Task: estimate the RPBE result for the (0001) surface of MgTi3Ni4 (R-3m).
Answer: N adsorption energy (RPBE) -1.39 eV

Task: estimate the RPBE result for a (110)-oriented FeGa4Al surface (No. 140).
Answer: N adsorption energy (RPBE) -0.15 eV

Q: What does RPBE give for PbNd4Te3 (Cmmm)?
A: The N adsorption energy (RPBE) is 0.27 eV.

Q: What does RPBE give for La2Au (No. 62) (remark: −2.53 eV and −2.61 eV on other faces)?
A: The N adsorption energy (RPBE) is -1.63 eV.